monoclinic HfO2 (P21/c, monoclinic), lithium-titanium pair (Li_i–Ti_Hf), lowest-energy configuration for each charge state / hybrid DFT (HSE06) (remark: the supercell may bias an open shell's anisotropy; not checked against measurements) / formation energy shift per percent of tensile biaxial (001) strain, q = -1, at EF = EV -88 meV/% / strain derivative of the defect formation energy under uniaxial tension along [100], charge state -1, Fermi level at the VBM -79 meV/%